Crystal & Symmetry & Case & Method & Result \\
\hline
zinc-blende CdTe & F-43m & +3.6% uniaxial strain along [001] & AM05 & strain energy 3.507 meV per atom; applied uniaxial stress (σ > 0 for tension) 0.984 GPa \\
O1-NiO2 & P-3m1 & -1.5% biaxial strain in the (0001) plane & PET-OMAD-S+D3(BJ) (machine-learned potential) & wavenumber of the lowest-lying optical phonon at the Brillouin zone centre (negative if imaginary) 498.7 cm-1 \\